Within HSE06, Ce on Al's site in YAl3N4 in Cm (an ordered alloy, on the 2a site with 4 N neighbours at a mean 1.96 Å, with the pure elements as reservoirs) (remark: a hybrid suits this metal reservoir poorly; not checked against measurements) is found to have a defect formation energy E^f for a mid-gap Fermi level of -0.30 eV, a q minimizing the formation energy E_f(q) at EF = Eg/2 above the VBM of 0.00 e, a formation energy E_f of the defect with charge +1 for a Fermi level at the top of the valence band of -1.89 eV, a formation energy E_f of the defect with charge 0 for a Fermi level at the top of the valence band of -0.30 eV and a formation energy E_f of the defect with charge -3 for a Fermi level at the top of the valence band of 10.84 eV.

Within LDA, B-doped rock-salt MgO (2 B replacing Mg, 1 Mg vacancy, 16 formula units) (lowest arrangement found, stress-free, space group Fmm2, pseudocubic axes a ≤ b ≤ c) (remark: not checked against measurements; includes local shifts around the defects) is found to have a site-averaged Mg polar displacement δa of 0.000 Å, an average polar shift of Mg in the b direction of 0.000 Å, a mean Mg polar displacement along the c axis of 0.112 Å and an ionic polarization calculated from formal charges of 32.8 μC cm⁻².

Within r2SCAN+rVV10, the band of the torsion of OH bonded to Si (one mode per cell) at the reacting site before the step Hf-O-H* + AlMe3 → Hf-O-AlMe2* + CH4 (earlier: HfCl4 binds at O-H and loses Cl as HCl, then H2O replaces the grafted group's Cl with OH, releasing HCl (three times)) on hydroxylated α-cristobalite SiO2(101) (single silanols, 4.9 OH/nm²) (simulation cell of 1.6 nm²) (remark: such values missed their lab check in r2SCAN+rVV10) is found to have a harmonic frequency of 814 cm-1.

An ordered monolayer of the carboxylic acid C7H5F9O2 (R-COOH → RCOO* + ½ H2, R = 1H,1H,2H,2H-perfluorohexyl) on unmodified tantalum (110) (areal density 2.61 nm⁻², 1-molecule supercell) was studied in rev-vdW-DF2 (remark: this kind of calculation missed its lab check; a carboxylate has bent over, and binds through its carbon too), where its monolayer height, measured from the uncoated surface's highest atom to the molecules' highest atom with H omitted equals 7.8 Å.

A C atom (in C3H9Pt; bonded to 3 H and Pt; C-Pt 2.13 Å; one of 2 alike) of reacted Pt(MeCp)Me3 (split into C3H9Pt (on Al) and C6H7 (on Al)) on Al(111) (clean surface) (surface coverage 0.91 nm⁻²) was studied in r2SCAN ΔSCF on r2SCAN+rVV10 geometries (remark: not checked against measurements; other products may be lower), where its C 1s XPS chemical shift vs. C bonded to 3 H and Pt in gas-phase (MeCp)PtMe3 (adsorbate-free surface work function added) equals -1.76 eV, its initial-state part of the C 1s shift (relative to C bonded to 3 H and Pt in gaseous Pt(MeCp)Me3, after adding the adsorbate-free surface's work function) equals 0.50 eV and its final-state (screening) part of the C 1s shift (relative to C bonded to 3 H and Pt in gaseous Pt(MeCp)Me3, after adding the adsorbate-free surface's work function) equals -2.26 eV.

one Mg atom on free-standing monolayer h-BN with a six-atom hole (one ring) whose 6 rim atoms each carry one H (activated state for permeation through the membrane) was studied in r2SCAN+rVV10, where its minimum Mg–H distance equals 2.19 Å.

Within HSE06, the O interstitial at SiO2/4H-SiC interfaces on the two polar faces (5.0 Å deep in amorphous SiO2, counted from interface 2 (C face (000-1) of 4H-SiC), coordinated by 2 Si at charge 0, by 2 Si at charge -2) (remark: one site in one model; includes a wider rearrangement of the stack; the defect moves or rebonds away from this site; not converged with the cell's size; its depth differs with its charge; this method missed its lab check) is found to have a disproportionation energy U_eff for 2 D^q → D^(q+1) + D^(q−1), q = -1 of 0.20 eV.

Within harmonic transition-state theory on optB88-vdW//rev-vdW-DF2, NH3* + O* ⟶ NH2* + OH* on the mixed Sc-Si termination of ScSi(010) with axes c < a < b (remark: the same calculation in rev-vdW-DF2 missed its lab check on barriers) is found to have a base-10 logarithm of the per-site reverse rate constant in s⁻¹ at 300 °C and unit coverages of 5.0.

The etch step *AsH + HI(g) → I (on 2 Ga) + *AsH-H (HI splitting its H-I bond) on GaAs(100) 2×2 reconstruction with one H per surface As dimer (cell area 1.28 nm²) was studied in rev-vdW-DF2//r2SCAN+rVV10 (remark: not checked against measurements), where its pre-reaction adsorption energy, negative for a bound state equals -0.33 eV and its reaction energy from the separated reactants to the product equals -0.93 eV.

Within LAK on r2SCAN geometries, an H atom (of a hydroxyl; nearest O at 0.974 and 1.82 Å; its O has Zn at 1.95 Å (which has 4 O), Zn at 2.02 Å (4 O), Zn at 2.30 Å (5 O)) at interstitial H (charge -1; as a hydroxyl; nearest metals Zn at 2.6 Å, Zn at 2.6 Å, Zn at 2.6 Å, Ga at 2.7 Å and Zn at 2.7 Å) in a-In–Ga–Zn–O with cation ratio In:Ga:Zn = 1:3:6 (remark: such values missed their lab check, which had only other elements; a learned potential made the glass; metals trap two of the electrons, and in HSE06 such forms are almost never as stable as charge +1; includes a lasting rearrangement of the glass) is found to have a NQCC C_Q for ²H of 0.258 MHz and an electric field gradient asymmetry parameter of 0.06.

the reaction Rh(C2H4)2(Cp)* → Rh(C2H4)2* + (Cp)* on Rh(111) precovered with 5.1 O per nm² (A = 1.57 nm²) was studied in harmonic transition-state theory on RPBE//rev-vdW-DF2 (remark: only an estimate, as no saddle converged; may be too fast, as any rise to the separated fragments isn't counted), where its log10 of the rate constant of the forward reaction in s⁻¹ at 200 °C equals -3.2, its log10 of the rate constant of the forward reaction in s⁻¹ at 300 °C equals -0.5 and its log10 of the rate constant of the forward reaction in s⁻¹ at 400 °C equals 1.4.

Within DD-PBE0 on r2SCAN+rVV10 geometries, phosphorus-doped, titanium-deficient rutile TiO2 (4 P_Ti and 1 Ti vacancy per 16-formula-unit supercell) (space group P1, fully optimized lattice, most stable atomic arrangement found) (remark: not checked against measurements; the rutile cell can't hold a distortion that may lower it) is found to have a calculated energy band gap of 4.1 eV.

Within PBEsol ΔSCF on r2SCAN+rVV10 geometries, a Cl atom (bonded to Ta; Cl-Ta 2.28 Å; one of 2 alike) of intact adsorbed TaCl5 on Ir(111), with a quarter layer of O in fcc hollows (2×2) (coverage 0.98 per nm²) (remark: not checked against measurements; at best metastable, as a reacted form is lower; a bond of the surface opens) is found to have a ΔEB(Cl 2p3/2) + Φ(adsorbate-free surface), relative to the average over 5 Cl bonded to Ta in gaseous TaCl5 of -2.00 eV.

Within r2SCAN on HSE06 geometries, Al-site Au in α-aluminium oxide (-1 charge state, S = 1/2, symmetry close to C1) is found to have a total spin-up minus spin-down population of the Al atoms of 0.00 electrons, a total spin-up minus spin-down population of the Au atoms of 0.54 electrons and a total spin-up minus spin-down population of the O atoms of 0.46 electrons.

Within HSE06, polar orthorhombic (Pca21) Hf0.5Zr0.5O2 with La on 6.25% of the cation sites and Cl on 3.12% of the anion sites (stress-free, one quasi-random Hf15Zr15La2O62Cl2 cell, single domain, axis 1 the long one and 3 along the polarization as counted from fluorite) (remark: not checked against measurements) is found to have an elastic stiffness coefficient c11 (Voigt notation) of 316 GPa, an elastic stiffness coefficient c22 (Voigt notation) of 349 GPa, an elastic stiffness coefficient c33 (Voigt notation) of 353 GPa, an elastic stiffness coefficient c23 (Voigt notation) of 114 GPa, an elastic stiffness coefficient c13 (Voigt notation) of 84 GPa and an elastic stiffness coefficient c12 (Voigt notation) of 122 GPa.

The band of the Al-C stretch of CH3 bonded to Al and Hf (mixed with the Al-O stretch of OH bonded to Al and Hf; one mode per cell) at the reacting site after the step O-H* + AlMe3 → O-AlMe2* + CH4 on hydroxylated (-111) surface of monoclinic HfO2 with 2.3 terminal OH/nm² and 2.3 bridging OH/nm² (simulation cell of 1.3 nm²) was studied in rev-vdW-DF2 (remark: the product may have lower forms), where its average length of the bonds undergoing the stretching vibration equals 2.021 Å.

An O atom (neighbours Ga at 1.95 Å (which has 5 O), In at 2.14 Å (5 O), In at 2.23 Å (6 O)) in amorphous In-Ga oxide (In:Ga = 1:2) (defect-free, quenched sample 5, 1 eV broadening, energy scale calibrated to ZnO's measured peak) was studied in r2SCAN with a full core hole (remark: such values missed their lab check; a learned potential made the glass), where its O K-edge XANES onset energy at σ = 0.25 Mb equals 531.39 eV, its centroid energy of the O K-edge absorption spectrum between 528 and 548 eV equals 538.32 eV, its X-ray absorption peak energy Ep (O K edge, 1st of 3 peaks) equals 534.3 eV, its photon energy of O K-edge absorption peak 2 of 3 equals 538.4 eV and its O K-edge XANES peak position (peak 3 of 3) equals 545.3 eV.

Within RPBE on r2SCAN+rVV10 geometries, lone scandium atom on a free-standing one-layer 1H-MoTe2 membrane with one vacant Te column (two Te atoms missing) (remark: the same calculation in r2SCAN+rVV10 missed its lab check; at its deepest site the atom has taken the place of one Mo, which it pushed off) is found to have a −ΔE_ads at the most stable site, relative to the free atom of 3.81 eV and a lowest-energy-site energy with respect to an adatom on the pristine monolayer of -2.62 eV.

Within HSE06 on r2SCAN+rVV10 geometries, polar orthorhombic (Pca21) ZrO2 with Mg on 6.25% of the cation sites and Nb on 12.5% of the cation sites (unstressed, one Zr26Nb4Mg2O64 SQS, +P to −P along the lowest unconstrained path located, 32 f.u. switched) (remark: not checked against measurements) is found to have a ferroelectric switching barrier of 27.1 meV per formula unit.

The recoil ejection of O from the surface of Si0.5Ge0.5(100)-(2×1) with one H on each dimer atom, then O added at 6.5 per nm² (out-of-plane outward kick to O, surface bonds 1 O-Ge and 1 O-Si, 1.23 Å below the highest atom, 1.22 nm² cell, T 0 K) was studied in PBEsol on r2SCAN geometries (remark: not checked against measurements), where its rigid dissociation energy for loss of neutral O (no atoms relaxed) equals 8.23 eV.

one additional O atom incorporated in an amorphous Ru80P20 matrix (ensemble average over cells, no zero-point contribution) was studied in r²SCAN (remark: not checked against measurements; a most stable site has a host atom moved to another place, and a lower one may have been missed; for H in metallic glasses such barriers are mostly above the measured ones; a learned potential made the glass), where its energy barrier to diffusion E_diff equals 1.47 eV.

Within HSE06 on r2SCAN+rVV10 geometries, wurtzite GaN with Mg on 16.7% of the cation sites and Zr on 16.7% of the cation sites ((0001) film at -2% biaxial strain, one quasi-random Ga32Mg8Zr8N48 cell, uniform polarization reversal through the layered hexagonal structure) is found to have a calculated energy band gap (at the transition state) of 2.8 eV.

the dissociation of adsorbed CH3CH2OH into CH3CHOH* and H* on Ru(0001) bearing 1.3 hexafluoroacetylacetonate per nm² (1.59 nm² cell, hfac: hexafluoroacetylacetonate) was studied in optB88-vdW//rev-vdW-DF2 (remark: the same calculation in rev-vdW-DF2 missed its lab check on clean surfaces' barriers; any barrier to entering the layer is left out), where its apparent activation barrier, referenced to the gas-phase reactant equals -0.45 eV.

Within HSE06-D3(BJ)//r2SCAN+rVV10 with a CCSD(T) cluster correction, the reaction CH3(g) + H* → CH4(g) (abstraction by a radical) at a surface Si atom on hydrogen-covered silicon (111) surface (surface supercell of 1.15 nm²) (remark: not checked against measurements) is found to have an adsorption energy prior to reaction, negative for binding of -0.10 eV, an E(separated products) − E(separated reactants) of -1.24 eV, a pre-desorption reaction energy, from separated reactants to adsorbed products of -1.34 eV and an energy of desorption of the gaseous product of 0.10 eV.

Within r²SCAN, an La atom dissolved interstitially in amorphous Ni50Ta50 (initially placed in the largest voids and relaxed, averaged over sites) (remark: this method missed its lab check; a learned potential made the glass; single hops understate the barrier to diffusion) is found to have a lowest barrier for a single hop of 1.77 eV.

Within r²SCAN, Zn-site Ge in ordered Mg0.25Zn0.75Se in P-43m (chemically ordered alloy) is found to have a Bader charge of the Ge atom in charge state +2 of 1.08 e, a Bader charge of the Ge atom in charge state +1 of 0.84 e and a Bader charge of the Ge atom in charge state 0 of 0.73 e.

An O atom (of a hydroxyl; neighbours Zn at 2.02 Å (which has 4 O), Zn at 2.06 Å (5 O), Zn at 2.06 Å (4 O); H at 0.975 Å; 0.97 Å from the defect) at interstitial H (charge +1; as a hydroxyl; nearest metals Zn at 2.4 Å, Zn at 2.4 Å, Zn at 2.5 Å, Zn at 2.6 Å and Zn at 2.8 Å) in a-GaZnO (Ga:Zn = 1:5) (1 eV line broadening, absolute energy scale set by the measured peak of ZnO) was studied in r2SCAN with a full core hole (remark: such values missed their lab check; a learned potential made the glass; includes a lasting rearrangement of the glass), where its O K-edge XANES onset energy at σ = 0.25 Mb equals 533.79 eV, its centroid energy of the O K-edge absorption spectrum between 528 and 548 eV equals 539.35 eV, its X-ray absorption peak energy Ep (O K edge, 1st of 4 peaks) equals 536.0 eV, its photon energy of O K-edge absorption peak 2 of 4 equals 538.4 eV, its O K-edge XANES peak position (peak 3 of 4) equals 544.2 eV and its location of the 4th of 4 maxima in the O K-edge absorption cross-section equals 547.0 eV.

Within r2SCAN+rVV10, a (001) superlattice of anatase TiO2 and SiO2 (5 and 1 cation planes in turn, stress-free, space group I-4m2, the ideal anatase cell's axes a ≤ b) (remark: not checked against measurements; functionals give different space groups) is found to have a cell parameter a of 3.708 Å, a unit-cell edge length b of 3.708 Å, a unit cell parameter c of 9.533 Å and a cell volume per formula unit of 32.77 Å3.

a (001)-oriented ferroelectric PbZr0.5Ti0.5O3 film (P4mm) sandwiched between short-circuited iridium-terminated IrAl(001) electrodes (16 cation planes thick, ending in (Zr,Ti)O2 below and PbO above, ordered alloy, CsCl-type IrAl strained to fit the film, abrupt single-domain model) was studied in PBEsol on r2SCAN+rVV10 geometries (remark: not checked against measurements; the electrode is strained by up to 5.7%; sensitive to the k-mesh; carriers spilled into the film in r2SCAN+rVV10, so barriers and fields reflect a pinned band edge, not the interface), where its difference in electron barrier height averaged over both contacts (upward minus downward polarisation) equals 0.55 eV.

Within r2SCAN on r2SCAN+rVV10 geometries, a surface Pt atom (bonded to H and 9 Pt; level with the adsorbate-free surface's top heavy atom; one of 4 alike) beside reacted SiH2Cl2 (split into Cl2Si (on Pt) and 2 × H (on Pt)) on Pt(111) (clean surface) (surface coverage 0.94 nm⁻²) (remark: other products may be lower) is found to have a Bader atomic charge q(Pt) in the electronic ground state of -0.03 e and a Bader charge of Pt with the core hole (hole charge included) of 0.03 e.

the Cu_Ta substitutional defect at the (10-12) twin boundary in WC-type TaN (replacing Ta at the most open boundary site, coverage of one solute atom per 0.69 nm²) was studied in r²SCAN (remark: not checked against measurements), where its segregation energy E_seg (zero: solute substituting in bulk TaN, negative: bound) equals -1.90 eV.

ZnO (space group P6_3mc) doped with 5.9×10²⁰ cm⁻³ of Ti replacing 1.39% of the Zn atoms (periodic dopants in charge state q = 0, undoped lattice parameters from r2SCAN) was studied in r²SCAN (remark: not checked against measurements), where its SOC-induced change in EF − E_CBM (undoped host, rigid-band approximation, same electron concentration) equals 0.001 eV.